First-principles data

GaSc2Zn5 in Cmcm
functional: r²SCAN
ωp: 3.51 eV
Fermi-surface rms average of vF: 4.09 ×10⁵ m/s
product of electrical resistivity ρ and carrier mean free path λ: 17.6 ×10⁻¹⁶ Ω m²
min. plasma freq.: 3.11 eV
max. plasma freq.: 4.10 eV
ρ × λ (best axis): 13.5 ×10⁻¹⁶ Ω m²

GaNi3Ta2 in P6_3/mmc
functional: r²SCAN
net magnetization: 0.42 μ_B/atom

AgBaLaTe3 in P2_1/m
functional: r2SCAN+rVV10
hydrostatic pressure coefficient of the energy gap: -55.1 meV/GPa
computed hydrostatic deformation potential of the gap (dE_g/dlnV): 1.88 eV
computed volume deformation potential of the minimum direct band gap: 1.15 eV
bulk modulus: 34.2 GPa

C5H4O2N2 in P2_1/m
functional: r2SCAN+rVV10
occupation n_2p per N atom: 3.7
nitrogen 2p band centre (filled states only, valence band top at zero): -3.72 eV